compound & space group & case & functional & theoretical direct gap Eg,dir [eV] \\
\hline
trigonal Li3LaPSb & P3m1, #156 & (11-20) slab, 8.9 Å thick layer & HSE06 & 1.430 \\